DFT results

compound  symmetry  case  method  remark  result
BaSi(PO4)2  C2/m  (11-2) facet, O-terminated, with O and 2 O beneath  r2SCAN meta-GGA  -  filled surface states above valence top 0.52 eV; empty surface states below conduction bottom 0.45 eV; tensile surface stress averaged over directions 1.4 N/m
BaSr2MgSi2O8  P-3m1  Vac_{O}, site 6i at 0.18 0.82 0.68  HSE06 hybrid DFT  further charges may be stable  transition level above valence band (+2/0) 3.44 eV; transition level below conduction band (+2/0) 3.22 eV; transition level above valence band (0/-2) 6.30 eV; transition level below conduction band (0/-2) 0.36 eV
Sr2Ge3O8  C2/m  O_{i}, in the growth that favours it most  r2SCAN with HSE06 band edges  -  formation energy with Fermi level at valence band top (charge +2) 0.32 eV; formation energy with Fermi level at valence band top (charge +1) 0.84 eV; formation energy with Fermi level at valence band top (charge 0) 2.00 eV; formation energy with Fermi level at valence band top (charge -1) 5.58 eV; formation energy with Fermi level at valence band top (charge -2) 8.29 eV
Zn2TiO4  P4322  Cl_{O}, site 8d at 0.02 0.26 0.25  r2SCAN with HSE06 band edges  further charges may be stable  transition level above valence band (+1/0) 3.53 eV; transition level below conduction band (+1/0) 0.63 eV
SrMnIrO6  P312  (0001) surface, ending in half a plane of Sr over 3 O  r2SCAN+U  -  surface energy 0.98 J/m²
LaYTe3  Cmcm  (021) facet, terminated by half a layer of Y, with Te beneath, from the bulk band edges  HSE06 hybrid DFT  -  ionization potential 5.35 eV
LuTaO4  I41/a  (001) facet, terminated by 2 O, with LuTa beneath  r2SCAN meta-GGA  -  outer atoms move out from slab middle (O) -0.06 Å
Tb2Rh3Sn5  Cmc21  (010) facet, Rh-terminated, with Sn and Sn beneath  r2SCAN meta-GGA  -  outer atoms move out from slab middle (Rh) -0.22 Å
monoclinic ZrO2  P21/c  Ga on Zr's site next to interstitial F  r2SCAN meta-GGA  -  metastable transition level above valence band (0/-1) 1.38 eV; metastable transition level above valence band (-1/-2) 1.08 eV
BaAgBi0.733P0.267  P63/mmc  random alloy  HSE06 hybrid DFT  -  calculated band gap 0.27 eV
2H-WS2  -  Ru_{i}  HSE06 hybrid DFT  -  transition level above valence band (-1/-2) 1.45 eV; transition level below conduction band (-1/-2) 0.14 eV
NiCuSb2  P-3m1  (10-10) facet, Sb-terminated, with NiCu beneath  r2SCAN meta-GGA  -  tensile surface stress averaged over directions 0.5 N/m
Co2GeO4  R-3m  (01-12) facet, Ge-terminated, with Co2O4 beneath, from the bulk band edges  r2SCAN+U  -  ionization potential 5.32 eV
ferroelectric LiTaO3  R3c  Cl_{i}  r2SCAN with HSE06 band edges  -  transition level above valence band (+2/+1) 2.10 eV; transition level below conduction band (+2/+1) 3.29 eV; transition level above valence band (+1/-1) 2.59 eV; transition level below conduction band (+1/-1) 2.80 eV
SrCaSi  Pnma  Vac_{Ca}  r2SCAN with HSE06 band edges  further charges may be stable  zero phonon line (electron capture at charge +3) 0.57 eV; relaxation energy (electron capture at charge +3) 0.16 eV; emission peak if radiative (electron capture at charge +3) 0.40 eV; emission width at 300 K (electron capture at charge +3) 0.22 eV
hexagonal Ta2N  P-31m  (0001) facet, terminated by half a layer of N, with 3 Ta beneath  r2SCAN meta-GGA  -  work function 4.85 eV
Sr2GdRuO6  P21/c  (10-1) surface, ending in O over O and O, from the bulk band edges  r2SCAN meta-GGA  -  ionization potential 5.17 eV
Ge2SeS3  Cm  (40-1) facet, S-terminated, with Se beneath, from the bulk band edges  r2SCAN+rVV10  -  electron affinity 4.48 eV
CdC10N2H8Br2  Cmmm  -  HSE06 hybrid DFT  -  calculated layer band gap 2.35 eV
MgSe2O5  Pbcn  Al_{Mg}, in the growth that favours it most  r2SCAN with HSE06 band edges  -  formation energy with Fermi level in mid gap 1.03 eV
BaZnOS  Cmcm  (100) facet, BaZnOS-terminated, with BaZnOS beneath  r2SCAN meta-GGA  -  outer atoms move out from slab middle (O) -0.36 Å; outer atoms move out from slab middle (Zn) -0.34 Å; outer atoms move out from slab middle (Ba) -0.14 Å; outer atoms move out from slab middle (S) 0.17 Å
Mg13Ir3  R-3c  (11-20) surface, ending in half a plane of Mg over 2 Mg  r2SCAN meta-GGA  -  work function 3.30 eV
CsAgHfTe3  P21/m  interstitial H, in the growth that favours it most  r2SCAN+rVV10 with HSE06 band edges  further charges may be stable  formation energy with Fermi level at valence band top (charge +1) 1.51 eV; formation energy with Fermi level at valence band top (charge -1) 1.88 eV
In2SnTe  I-42d  (110) facet, In-terminated, with SnTe beneath  r2SCAN+rVV10  -  tensile surface stress averaged over directions 0.4 N/m